{"formula": "AuIrTe2", "sg": "R-3m, rhombohedral", "xc": "r2SCAN + spin-orbit coupling", "r2SCAN gap with the coupling [eV]": 0.00}
{"formula": "orthorhombic CaHfO3", "sg": "Pnma, orthorhombic", "xc": "r²SCAN", "mean Bader basin volume (Ca) [Å³]": 11.7, "mean Bader basin volume (Hf) [Å³]": 9.8, "mean Bader basin volume (O) [Å³]": 14.0}